We ran CHGNet 0.3.0 (machine-learned potential) on HfZrGe2O8 in C222 and found that its bulk elastic modulus is 166 GPa. When NaLaTi2O6 in I-42m is calculated with DFT (PBEsol), the unit cell dimension a is 5.405 angstrom, the c lattice constant is 7.797 angstrom, the ρ is 5.156 g/cm³, the mean NN distance is 2.055 angstrom, the min. Ti–1NN distance is 1.947 angstrom and the maximum distance from Ti to its first-shell neighbors is 1.949 angstrom. We ran HSE06@PBE on Hf3Si3N8 in R3 and found that its calculated VBM–CBM gap is 4.1 eV. We ran MACE-MPA-0 (machine-learned potential) on Pt2MnGa in Fm-3m and found that its atomic volume is 15 Å³ per atom. When LaYTi2Se6 in Fm-3m is calculated with SevenNet-0 (machine-learned potential) (remark: without LO-TO splitting), the highest Γ-point phonon frequency is 263 1/cm. We ran DFT (PBEsol) on Hf4TiCN4 in R3m (under biaxial strain of -3% in the (0001) plane) and found that its density of states within about 0.2 eV of the Fermi energy is 0.291 states/eV per atom, its elastic strain energy is 33.83 meV atom⁻¹ and its ⟨σ∥⟩ (tension positive) is -16.76 GPa. When InGaAlP3 in P3m1 (under biaxial strain of -2% in the (0001) plane) is calculated with GFN1-xTB (tight binding), the atomic volume is 23 Å³ per atom. When TiSiC2 in P63mc is calculated with DFT (PBEsol) (remark: without LO-TO splitting), the highest Γ-point phonon frequency is 797 1/cm. We ran DFT (PBE) on HfZrO4 in P-4m2 (pressurized to 4 GPa) and found that its calculated VBM–CBM gap is 4.4 eV. When lonsdaleite (C) (+1.6% biaxial strain parallel to (0001), zero out-of-plane strain) is calculated with GW (G₀W₀@PBE), the calculated minimum direct band gap is 6.382 eV. Experiment gives unstrained C (diamond) a smallest direct gap of 7.3 eV (E0' transition). When CdSiN2 in R3m is calculated with DFT (PBE), the atomic volume is 12 Å³ per atom. When Pb2Ge3C5 in C2 is calculated with DFT (PBE), the formation energy is 0.8 eV/atom.